Task: estimate the PBEsol result for a neutral Sn antisite on the Ca site in orthorhombic CaCuSn (space group Pnma) (supercell size: 24 atoms, reference: pure elements).
Answer: defect formation energy 1.81 eV

Q: What does LDA give for a neutral O vacancy (2-fold site) in ZnV2O6 (space group Amm2) (36-atom cell, from the pure elements) (remark: doubtful: it includes the strain energy of another functional's geometry)?
A: The defect formation energy is 4.82 eV.

Task: estimate the HSE06 result for a neutral Hg-on-Cd antisite (site 3 of 6) in Cd6HgSe7 (space group R3m) (42-atom cell, from the pure elements) (remark: doubtful: it includes the strain energy of another functional's geometry).
Answer: defect formation energy 0.91 eV

Q: What does r2SCAN give for the neutral Na vacancy (8-fold site) in orthorhombic Na<sub>2</sub>PtTe<sub>2</sub> (space group Cmc2<sub>1</sub>) (supercell size: 30 atoms, reference: pure elements)?
A: The defect formation energy is 2.18 eV.